First-principles data

We ran DFT-r2SCAN on an O atom (bonded to 1 In, 1 Ga and 1 Zn; 3.15 Å from the defect) at an O vacancy (charge 0; the missing O was bonded to 1 In, 1 Ga and 2 Zn; nearest metals Ga at 1.6 Å, Zn at 1.8 Å, In at 2.2 Å, Zn at 2.6 Å and Ga at 3.5 Å) in amorphous InGaZnO4 of low density (5.53 g/cm³) (remark: such values missed their lab check; a learned potential made the glass) and found that its ¹⁷O quadrupolar coupling constant C_Q is 5.14 MHz and its quadrupolar asymmetry is 0.50.